First-principles data

crystal & symmetry & system & functional & remark & result \\
\hline
A-La2O3 & - & interstitial argon diffusion, path: the lowest for long-range travel within one plane, charge 0 & r2SCAN meta-GGA & a rival form or path lies close; not checked against measurements & activation volume for migration (positive when the barrier increases with pressure) 25.5 Å3; dE_m/dε for in-plane biaxial strain, (001) plane (ε > 0 in tension) 294 meV/%; min. dE_m/dε over orientations (uniaxial stress ∥ [100], tensile ε > 0) -10 meV/%; maximum strain derivative of the migration barrier over orientations, uniaxial stress along [100] (tensile strain positive) 156 meV/% \\
HfO2 & Pca21 & interstitial arsenic diffusion, path: the lowest for long-range travel along one line, charge -1 & r2SCAN meta-GGA & a rival form or path lies close; not checked against measurements & activation volume for migration (positive when the barrier increases with pressure) -3.3 Å3; dE_m/dε for in-plane biaxial strain, (001) plane (ε > 0 in tension) 197 meV/%; change in migration barrier per unit tensile strain, uniaxial stress along [100] 28 meV/% \\